According to r2SCAN+rVV10, the (01-12) face of rhombohedral CdSn2As2 (R-3m, #166) has a WF of 4.26 eV.

According to HSE06, tetragonal MgBe2F6 (P43212, #96) has a calculated smallest direct band-gap energy Eg,dir of 9.43 eV, a ρ of 1.97 g/cm^3 and an energy relative to the most stable decomposition products of 43 meV per atom.